DFT results

We ran r2SCAN+U on a neutral Fe vacancy defect in Na2Fe(SO4)F3 (P2_1/m, no. 11) and found that its vacancy-induced Δμ_tot is 4 μB.

We ran DFT-r2SCAN on a neutral Fe vacancy defect in Ba2Fe2OS2F2 (I4/mmm, no. 139) and found that its vacancy-induced Δμ_tot is 4 μB.

We ran DFT-r2SCAN on a neutral N vacancy in Hf4BN2 (C2/m) and found that its vacancy-induced Δμ_tot is 0.00 μB.

We ran DFT-r2SCAN on a neutral Pb vacancy defect in ordered PbZr0.2Ti0.8O3 (Cmm2, no. 35) and found that its vacancy-induced Δμ_tot is 0.00 μB.